Compound; Symmetry; Case; Functional; Remark; Result
InGaZnO4 (amorphous, quench rate = 270 K/ps); -; Ga atom (bonded to 4 O at 1.81 to 1.86 Å), quenched structure 3, no defects; r2SCAN with semicore states; "such values missed their lab check; a learned potential made the glass"; ⁷¹Ga C_Q -9.5 MHz
the gas-phase dissociative electron attachment e⁻ + In(iPr)3 → In(iPr)2 + iPr⁻; -; -; PBE0-D3(BJ)//ωB97X-D3(BJ); not checked against measurements; 0 K thermochemical limit for the reaction 2.45 eV
layered hexagonal phase of GaN with a neodymium cation fraction of 8.33%, constrained to stay flat; -; zero external stress, random alloy modelled by one Ga44Nd4N48 SQS; DFT (PBEsol); not checked against measurements; "lattice constant a 3.382 Å; c lattice parameter 4.763 Å"
wurtzite Al0.75Sc0.25N with Ga on 25% of the cation sites; -; stress-free, one quasi-random Al24Sc12Ga12N48 cell; DFT (PBEsol); -; "lattice constant a 3.236 Å; c lattice parameter 5.076 Å"
fully strained (unrelaxed in-plane) epitaxial Rh layer on Zr(0001); -; 2-layer film; r2SCAN+rVV10; the slab's magnetism may be an artefact; "electron work function 4.48 eV; min. distance, first deposited layer to substrate zirconium atoms 2.64 Å; layer-resolved Hirshfeld spin moment per atom of the top layer, absolute value 1.44 μB; first moment of the top layer's d-projected DOS relative to EF -1.48 eV"
Na single atom on suspended monolayer h-BN with a single V_N defect; -; transition state for permeation through the layer; r2SCAN+rVV10; -; energy cost of deforming the sheet 6.37 eV
the aqueous cleavage of the Si-N bond of Si(NH2)2F-NHSiH3 (a cluster model of silicon nitride) by HF2⁻; -; 1 further explicit water, etchant at 1 mol/L, associative path; DLPNO-CCSD(T)/CBS//B3LYP-D4 plus ωB97M-V/SMD solvation; "this method missed its lab check; probably overstates the barrier, as another protonated group would leave first; with so few waters the separated reactants lie too high, so the etchant seems too reactive; ωB97M-V's Si-N barriers are far below those from measured etch rates"; "ΔG‡ at 25 °C (maximum rise in G from the reactants or any prior minimum) 51.2 kJ mol⁻¹; per-bond log10 TST rate (rate in s⁻¹) for 1 M etchant at T = 25 °C 3.8"
a-GaZnO (Ga:Zn = 1:5); -; "O atom (neighbours Ga at 1.85 Å (which has 4 O), Zn at 1.96 Å (3 O), Zn at 2.09 Å (5 O), Zn at 2.13 Å (4 O); 3.35 Å from the defect) at an O vacancy (charge +1; the missing O was bonded to 4 Zn; nearest metals Zn at 1.8 Å, Zn at 1.9 Å, Zn at 2.0 Å, Zn at 2.4 Å and Zn at 3.1 Å)"; r2SCAN meta-GGA; "not checked against measurements; a learned potential made the glass; this form is never the stable one in HSE06"; "¹⁷O isotropic hfcc -42.4 MHz; smallest-magnitude ¹⁷O A-tensor principal component -33.1 MHz; ¹⁷O hyperfine principal value (intermediate in magnitude) -33.5 MHz; oxygen-17 principal hyperfine parameter A of largest magnitude -60.7 MHz"
amorphous Al2O3 with a surface OH density of 7.2 nm⁻²; -; "surface O atom (bonded to H and 2 Al; donating an H bond to I; 2.4 Å below the adsorbate-free surface's top heavy atom) beside reacted HI (split into I (with no bond to the surface) and H (on O)), surface concentration Γ = 0.90 nm⁻²"; r2SCAN+rVV10; "one small patch, and a learned potential made the glass; the surface is metastable, as it has a lower form; other products may be lower"; "O-H bond distance 1.00 Å; minimum O–Al bond length 1.78 Å; maximum O–Al bond length 1.80 Å; d(H···I) of the donated H-bond 2.38 Å"
amorphous 3:2:1 indium-gallium-zinc oxide; -; "In atom (bonded to 5 O; 3.62 Å from the defect) at an O vacancy (charge +2; the missing O was bonded to 2 In and 1 Ga; nearest metals In at 2.2 Å, Ga at 2.3 Å, In at 2.6 Å, In at 3.0 Å and Ga at 3.4 Å)"; r2SCAN meta-GGA; "such values missed their lab check, which had only other elements; a learned potential made the glass"; "indium-115 quadrupolar coupling C_Q -272 MHz; electric field gradient asymmetry parameter 0.81"
Br atom loss from gaseous GaBr2I to form GaBrI; -; -; ωB97M-V//ωB97X-D3(BJ); not checked against measurements; bond dissociation energy D_0 3.36 eV
atomic O adsorbed on β-Si3N4(0001) with 6.0 NH2 and 6.0 NH per nm²; -; coverage 0.67 per nm², reacted: NOH2 (with NH2 from the surface, on Si); r2SCAN+rVV10; "not checked against measurements; other products may be lower"; energy change on reactive adsorption of the gas-phase molecule (negative if exothermic) -3.13 eV
aqueous complexation of [MoO2(OH)2(H2O)] by C2H4O2 to produce [MoO2(C2H3O2)(OH)(H2O)2]; -; ligand, in any protonation state: acetate; PBE0-D3(BJ)/SMD//B3LYP-D4 with no outer waters; not checked against measurements, and ωB97M-V/SMD's mean absolute error on binding constants is 8.1 log units; logarithm of the equilibrium constant (log_10 K) at 25 °C -2.2
amorphous 4:2:3 indium-gallium-zinc oxide; -; "O atom (bonded to 1 In and 3 Zn; 3.72 Å from the defect) at interstitial H (charge -1; as a hydroxyl; nearest metals Ga at 2.3 Å, Zn at 2.5 Å, Zn at 2.5 Å, Zn at 2.5 Å and Ga at 2.6 Å)"; HSE06 on r2SCAN geometries; "such values missed their lab check; a learned potential made the glass; it may ionize in a larger cell; metals trap two of the electrons, and in HSE06 such forms are almost never as stable as charge +1"; C_Q (e²qQ/h) of ¹⁷O -2.45 MHz
wurtzite GaN with Y on 16.7% of the cation sites; -; stress-free, one quasi-random Ga40Y8N48 cell; HSE06 hybrid DFT; not checked against measurements; squared thickness-mode coupling factor k_t² 5.5 %
orthorhombic LaCuGe2; Cmcm, orthorhombic; DFT-r2SCAN optimised structure, c0 < a0 < b0; r2SCAN + SOC; -; "G/A (ballistic) across (001) 0.317 ×10¹⁵ S/m²; G/A (ballistic) across (100) 0.339 ×10¹⁵ S/m²; G/A (ballistic) across (010) 0.198 ×10¹⁵ S/m²; G/A (ballistic) across (110) 0.336 ×10¹⁵ S/m²; G/A (ballistic) across (101) 0.305 ×10¹⁵ S/m²; G/A (ballistic) across (011) 0.315 ×10¹⁵ S/m²"
the reaction CH3CH(CH3)NCHCH3* → CH3CH(CH3)NCCH3* + H* on Ni/Si-terminated NiSi(111); -; -; RPBE//rev-vdW-DF2; -; "activation energy from the adsorbed reactant 0.51 eV; saddle-point energy with respect to the gaseous reactant -0.23 eV"
tetragonal niobium monoarsenide; I4_1md, tetragonal; free-standing (001) nanofilm (thickness 2.36 nm), 16 atomic layers thick, inequivalent surfaces, Nb termination on top, T = 300 K, current ∥ the more conductive in-plane ⟨100⟩ axis; RPBE on rescaled r2SCAN geometries; not checked against measurements; "ballistic conductance per width G/W at -0.2 eV relative to the Fermi level 10.5 G₀/nm; ballistic conductance per width G/W at -0.1 eV relative to the Fermi level 8.83 G₀/nm; ballistic conductance per width G/W at +0.1 eV relative to the Fermi level 5.59 G₀/nm; ballistic conductance per width G/W at +0.2 eV relative to the Fermi level 6.09 G₀/nm"
SiO2-capped Si0.75Ge0.25(110) pseudomorphically strained to silicon; -; "Ge atom (bonded to 3 Si at 2.42 to 2.69 Å and 1 Ge at 2.48 Å; 2.0 Å from the defect's centre; 6.2 Å into the Si0.75Ge0.25 from the interface) at a Si vacancy (charge -1; spin moment 1 μB; 4.5 Å into the Si0.75Ge0.25 from the interface) in a stack"; r2SCAN ΔSCF on HSE06 geometries; "atoms' shifts narrowly missed their lab check; one small model of the interface; the mean of any spin-split line"; Ge 2p CLS vs. the mean BE in the defect-free Si0.75Ge0.25 interior -0.28 eV
monoclinic HfO2, space group P21/c, doped with barium (6.25% of cation sites) and containing 3.12% compensating oxygen vacancies; -; zero external stress, random alloy modelled by one Hf30Ba2O62 SQS; DFT-LDA; not checked against measurements; calculated electronic band gap (counting any defect levels) 3.5 eV
reaction [Si(C3H2O4)(OH)3]⁻ + H2O ⇌ [Si(C3H2O4)(OH)4]²⁻ + H⁺ in aqueous solution; -; ligand, in any protonation state: malonate; PBE0-D3(BJ)/SMD//B3LYP-D4 with no outer waters and a literature proton hydration energy; "the same calculation in ωB97M-V/SMD missed its lab check; the method's mean absolute error on like measurements is 4.1 log units"; acid dissociation constant (pKa) at 25 °C 10.4
3C-SiC; F-43m; Be on C's site; HSE06 hybrid DFT; -; "nearest-neighbour Be–Si distance, charge state +1 2.10 Å; Be dopant offset from the lattice site at q = +1 0.01 Å; nearest-neighbour Be–Si distance, charge state 0 2.01 Å; Be dopant offset from the lattice site at q = 0 0.07 Å"
trigonal Ni2Al3; P-3m1, trigonal; randomly located nickel vacancy defects (V_Ni), c = 12.0/100 per lattice site, or 30% relative to Ni sites only; DFT (PBEsol); -; "typical Ni–Ni nearest-neighbor distance 2.67 Å; typical dNN(Ni→Al) 2.39 Å; typical Al–Al nearest-neighbor distance 2.70 Å"
antipolar orthorhombic (Pbca) ZrO2 with Be on 9.38% of the cation sites and compensating vacancies on 4.69% of the O sites; -; stress-free, one quasi-random Zr29Be3O61 cell; HSE06 on r2SCAN+rVV10 geometries; not checked against measurements; calculated electronic band gap (counting any defect levels) 5.2 eV
otherwise clean GaAs(001)-β2(2×4) surface; -; reaction Cl* + H* → HCl(g) (recombinative desorption) at a threefold atom at the trench's edge and the dimer atom that it bears (Ga-Cl and As-H), 2.55 nm² supercell; r2SCAN+rVV10; not checked against measurements; "E_rxn to fully separated products 1.43 eV; pre-desorption reaction energy (to adsorbed products) 1.10 eV; energy required to desorb the gaseous product 0.33 eV"
reaction 5 NbF5(g) + 37/4 SiHCl3(g) + 37/4 H2(g) → Nb5Si3(s) + 25/4 SiF4(g) + 111/4 HCl(g); -; -; ωB97M(2) with measured sublimation enthalpies and rev-vdW-DF2's formation energy of the solid; the same calculation in ωB97M-V missed its lab check; ΔH(298 K) of reaction 2.84 eV
reaction Co(iPr-amd)2* → Co(CH3CH(CH3)NC(CH2)NCH(CH3)CH3)(iPr-amd)* + H* on Si-terminated CoSi2(111); -; iPr-amd: N,N'-diisopropylacetamidinate; harmonic transition-state theory on optB88-vdW//rev-vdW-DF2; the same calculation in rev-vdW-DF2 missed its lab check on barriers; "decadic logarithm of the forward rate coefficient in s⁻¹ at 200 °C 4.9; decadic logarithm of the forward rate coefficient in s⁻¹ at 300 °C 6.2; decadic logarithm of the forward rate coefficient in s⁻¹ at 400 °C 7.2; log10(k_rev/s⁻¹) at 300 °C, per site at unit coverages 0.4; log10 of the fraction of gas-phase collisions with the surface that lead to reaction at 300 °C 0.0"
the gas-phase reaction Si(OMe)3(OEt) → Si(OH)(OMe)3 + C2H4; -; -; r2SCAN-D4//PBE0-D3(BJ); not checked against measurements; ΔrH(298 K) 62.0 kJ mol⁻¹
AlMe3 adsorbed on Si0.5Ge0.5(100)-(2×1), with one H on each dimer atom; -; coverage 0.82 per nm², intact; HSE06-D3//r2SCAN+rVV10; "not checked against measurements; one random arrangement of the alloy; at best metastable, as a reacted form is lower in r2SCAN+rVV10"; adsorption energy referenced to ½ (AlMe3)2 -0.16 eV
Ge(100)-(2×1), with one H on each dimer atom; -; "etch step (*Ge)GeF3 + HF(g) → *GeH + GeF4(g) (HF breaking the last Ge-Ge back bond; once the site has reacted with 2 HF), 1.28 nm² cell"; HSE06-D3(BJ)//r2SCAN+rVV10; its k-points omit Γ, so the gap may be too wide; "calculated electronic band gap of the thin slab prior to the step, with surface states included 1.85 eV; E_HOMO (slab, before reaction, vs. vacuum) -5.67 eV; lowest unoccupied level of the slab relative to the vacuum level before reaction -3.82 eV; calculated thin-slab band gap including surface states at the transition state 1.75 eV"
otherwise clean silicon(001)-2×1 with one tin atom bonded to the first atom as its dimer partner; -; reaction H* + H* → H2(g) (recombinative desorption) at neighbouring atoms of two dimers in one row (Si-H and Si-H), 2.36 nm² supercell; r2SCAN+rVV10; this method missed its lab check on barriers; "energy barrier 2.07 eV; backward barrier from the adsorbed products 0.26 eV"
vacancy-compensated layered hexagonal GaN (buckling fixed at zero, 6.25 cation% Ca, 2.08% of N sites vacant); -; zero external stress, random alloy modelled by one Ga45Ca3N47 SQS; HSE06 on r2SCAN+rVV10 geometries; not checked against measurements; relative energy (wurtzite phase = 0) 408.7 meV per formula unit